First-principles data

## surface reaction HCHO(ads) → HCO(ads) + H(ads) on Ru(0001) precovered with 1.9 ethylcyclopentadienyl groups per nm², 1.59 nm² cell
RPBE//rev-vdW-DF2 results
remark: the clean surface's cell may differ in width
ETS(covered) − ETS(clean), both relative to the gas phase: 0.32 eV